crystal	case	functional	remark	quadrupole coupling C_Q of ⁶⁷Zn [MHz]	field-gradient asymmetry η
amorphous InGaZnO4 of low density (4.75 g/cm³)	Zn atom (bonded to 4 O; 3.71 Å from the defect) at an O vacancy with one H 4.1 Å away (charge +1; as H on metal; the missing O was bonded to 2 Ga and 1 Zn; the metals nearest to the vacant site are Zn at 2.0 Å, Ga at 2.5 Å, Ga at 3.3 Å, In at 3.6 Å and In at 3.7 Å)	DFT (r2SCAN)	such values missed their lab check; a learned potential made the glass; includes a lasting rearrangement of the glass; the sign means little, as η is near 1	-28.3	0.92